Computed values

With r2SCAN+rVV10, we obtain for the (1 0 0) SiSe surface (Pnma, no. 62) a surface energy of 0.2 J m-2.
Calculations on the (4 0 -1) Sc2Zr3N4 surface (C2/m, no. 12) with DFT-r2SCAN yield a surface energy of 1.6 J m-2.
Calculations on the (101) surface of HgCl2 (Pnma) with r2SCAN+rVV10 yield a surface energy of 0.2 J m-2.
With DFT-r2SCAN, we obtain for the (1 0 1) YCu2Si2 surface (I4/mmm, no. 139) a surface energy of 1.7 J m-2.
Calculations on the (0 0 1) Dion–Jacobson layered perovskite CsLaNb2O7 surface with r2SCAN+rVV10 yield a surface energy of 0.4 J m-2.
With r2SCAN+U, we obtain for the (011) surface of Sr2MnMoO6 (P21/c) a surface energy of 1.1 J m-2.
Calculations on the (10-12) surface of Ta2V3Si (P63/mmc) with DFT-r2SCAN yield a surface energy of 2.9 J m-2.
With DFT-r2SCAN, we obtain for the (0 4 1) Ca2GaN surface (Cmcm, no. 63) a surface energy of 0.8 J m-2.
Calculations on the (11-23) Ti3Co4Cu surface (R-3m, no. 166) with DFT-r2SCAN yield a surface energy of 2.6 J m-2.
Calculations on the (01-12) Y5Zr3N8 surface (R-3m, no. 166) with DFT-r2SCAN yield a surface energy of 1.3 J m-2.
Calculations on the (1 0 1) KTaS5 surface (P2_1/c, no. 14) with DFT-r2SCAN yield a surface energy of 0.2 J m-2.
Calculations on the (1 0 0) SrPtZn surface (Pnma, no. 62) with DFT (LDA) yield a surface energy of 1.0 J m-2.